Computed values

compound & symmetry & case & theory & Bader charge of the Cl atom in charge state +1 [e] \\
\hline
ordered Mg0.125Zn0.875Se & F-43m & Cl_Se, an ordered alloy, on the 16e site with 3 Zn + 1 Mg neighbours at a mean 2.47 Å & r²SCAN & -0.77 \\